Task: estimate the DFT (PBE) result for trigonal Mg$_2$SSe [P3m1, No. 156].
Answer: cell length a 4.138 Å, c-axis length 13.44 Å, ρ 2.660 g/cm³, mean nearest-neighbor separation 2.505 Å and minimum distance between any two atoms 2.461 Å

Q: What does DFT (PBE) give for trigonal MoWTa [P3m1, No. 156]?
A: The cell length a is 4.537 Å, the c-axis length is 2.796 Å, the ρ is 15.35 g/cm³, the mean nearest-neighbor separation is 2.769 Å and the avg. distance from W to its 8 NNs is 2.785 Å.

Q: What does DFT (PBE) give for the point defect $\mathrm{F_{O}}$ in trigonal titania [P3$_1$21, No. 152] (1 out of 18)?
A: The cell length a is 5.777 Å, the c-axis length is 6.359 Å, the average nearest-neighbor distance at the 2-coordinate dopant site is 1.965 Å and the atomic volume change ΔΩ/Ω$_0$ is 1.440 %.

Task: estimate the DFT (PBE) result for the point defect $\mathrm{C_{N}}$ in cubic germanium(IV) nitride [I$\bar{4}$3d, No. 220] (x_C = 12.5%).
Answer: cell length a 6.922 Å, average nearest-neighbor distance at the 3-coordinate dopant site 1.914 Å and atomic volume change ΔΩ/Ω$_0$ 2.071 %

Q: What does r2SCAN meta-GGA give for Hf2N2Se [P-3m1]?
A: The cell length a is 3.601 Å, the c-axis length is 6.614 Å, the ρ is 10.37 g/cm³, the mean nearest-neighbor separation is 2.277 Å and the minimum distance between any two atoms is 2.122 Å.

Task: estimate the DFT (PBEsol) result for Pb substituting for Al in GaAl3N4 [P-43m] (1 in 12).
Answer: cell length a 4.467 Å, average nearest-neighbor distance at the 4-coordinate dopant site 2.243 Å and atomic volume change ΔΩ/Ω$_0$ 4.180 %

Q: What does DFT (PBE) give for orthorhombic Ba$_2$CsAsBr$_2$ [Amm2, No. 38]?
A: The cell length a is 13.11 Å, the lattice parameter b is 4.720 Å, the c-axis length is 8.171 Å, the ρ is 4.218 g/cm³, the mean nearest-neighbor separation is 3.441 Å and the avg. distance from Cs to its 6 NNs is 3.624 Å.

Task: estimate the DFT (PBE) result for Ca substituting for Sc in LuScSi2O7 [C2] (1 in 4).
Answer: cell length a 6.716 Å, lattice parameter b 8.845 Å, c-axis length 4.761 Å, average nearest-neighbor distance at the 6-coordinate dopant site 2.357 Å and atomic volume change ΔΩ/Ω$_0$ 2.239 %

Q: What does DFT (PBEsol) give for the point defect $\mathrm{In_{Cd}}$ in tetragonal CdMgTe$_2$ [P$\bar{4}$m2, No. 115] (x_In = 25%)?
A: The cell length a is 4.620 Å, the c-axis length is 6.479 Å, the average nearest-neighbor distance at the 4-coordinate dopant site is 2.930 Å and the atomic volume change ΔΩ/Ω$_0$ is 2.331 %.

Task: estimate the DFT (PBEsol) result for SnSiO4 [Cmmm].
Answer: cell length a 6.276 Å, lattice parameter b 6.437 Å and c-axis length 2.956 Å

Q: What does DFT (PBE) give for Co2PtNi3Si6 [Pm]?
A: The cell length a is 5.664 Å, the lattice parameter b is 3.302 Å, the c-axis length is 7.792 Å and the conventional unit-cell parameter β is 95.53 °.

Task: estimate the DFT-LDA result for the point defect $\mathrm{Bi_{Hf}}$ in rhombohedral TiHfMn$_2$O$_6$ [R3, No. 146] (1 out of 4).
Answer: cell length a 5.145 Å, c-axis length 13.98 Å, average nearest-neighbor distance at the 6-coordinate dopant site 2.308 Å and atomic volume change ΔΩ/Ω$_0$ 0.923 %

Task: estimate the r2SCAN meta-GGA result for In substituting for Sn (next to 1 Si and 3 Sn) in Sn2GeSi [P3m1] (6.25% In).
Answer: cell length a 4.251 Å, c-axis length 14.23 Å, average nearest-neighbor distance at the 4-coordinate dopant site 2.696 Å and atomic volume change ΔΩ/Ω$_0$ -0.385 %

Q: What does rev-vdW-DF2 give for Ge2SSe [P21/m]?
A: The cell length a is 4.359 Å, the lattice parameter b is 3.790 Å, the c-axis length is 10.79 Å, the ρ is 4.776 g/cm³, the mean nearest-neighbor separation is 2.492 Å and the conventional unit-cell parameter β is 90.70 °.

Q: What does rev-vdW-DF2 give for Bi substituting for Mo (site 1 of 4) in Mo4SSeTe6 [Pm] (1 in 8)?
A: The cell length a is 6.027 Å, the lattice parameter b is 3.471 Å, the c-axis length is 14.34 Å, the average nearest-neighbor distance at the 6-coordinate dopant site is 3.056 Å and the atomic volume change ΔΩ/Ω$_0$ is 5.706 %.

Task: estimate the r2SCAN meta-GGA result for orthorhombic tantala [Pmmn, No. 59].
Answer: cell length a 3.844 Å, lattice parameter b 13.04 Å, c-axis length 3.874 Å, ρ 7.557 g/cm³, mean nearest-neighbor separation 1.916 Å and minimum distance between any two atoms 1.882 Å
When Ta2O5 (phase not stated) is measured, the density is 7.8 g/cm³.